## Ir(111) with one fcc-bound O atom per four top-layer Ir atoms (2×2 periodicity), surface Ir atom (bonded to 9 Ir, and to Cl of the adsorbate; 1.2 Å below the adsorbate-free surface's top heavy atom; one of 3 alike) beside reacted WCl6 (split into Cl5W (on Ir and O) and Cl (on Ir)), 0.98 nm⁻² coverage
RPBE ΔSCF on r²SCAN+rVV10 geometries results
remark: its lab check passed, but had no case like this; other products may be lower
core-level Ir 4f7/2 binding energy (from the Fermi level, calibrated to one measured line): 60.61 eV
core-level Ir 4f7/2 binding-energy shift (relative to the substrate's own line): -0.20 eV